Simulation summary

PET-MAD run on Lu2Ni2In (0 1 0) in Cmmm finished: adsorption energy of whole H2 by a learned potential, which relaxed the structures = -0.06 eV
PET-MAD run on B2 ScRh (1 1 0) finished: adsorption energy of whole H2 by a learned potential, which relaxed the structures = -0.07 eV
PET-MAD run on WRu3Si2 (1 1 0) in P4/mmm finished: adsorption energy of whole H2 by a learned potential, which relaxed the structures = -0.45 eV
PET-MAD run on TiSe2 (1 0 0) in Fd-3m finished: adsorption energy of whole H2 by a learned potential, which relaxed the structures = -0.10 eV
PET-MAD run on SrPdIn2 (1 1 0) in Cmcm finished: adsorption energy of whole H2 by a learned potential, which relaxed the structures = -0.15 eV
PET-MAD run on FeB (1 1 1) in Cmcm finished: adsorption energy of whole H2 by a learned potential, which relaxed the structures = -0.65 eV
PET-MAD run on UIrGe (2 1 0) in Pnma finished: adsorption energy of whole H2 by a learned potential, which relaxed the structures = -0.39 eV
PET-MAD run on NbNiP (2 1 0) in Pnma finished: adsorption energy of whole H2 by a learned potential, which relaxed the structures = -0.24 eV
PET-MAD run on VMn3P4 (1 0 1) in Pm finished: adsorption energy of whole H2 by a learned potential, which relaxed the structures = -0.53 eV
PET-MAD run on Mn3MoS6 in P-1, (-213) surface finished: adsorption energy of whole H2 by a learned potential, which relaxed the structures = -0.35 eV
PET-MAD run on ScRuSn in I4/mmm, (001) surface finished: adsorption energy of whole H2 by a learned potential, which relaxed the structures = -0.11 eV
PET-MAD run on TaW3B4 (1 1 1) in Pmm2 finished: adsorption energy of whole H2 by a learned potential, which relaxed the structures = -0.71 eV
PET-MAD run on CrWO4 (0 1 0) in Cmmm finished: adsorption energy of whole H2 by a learned potential, which relaxed the structures = -0.57 eV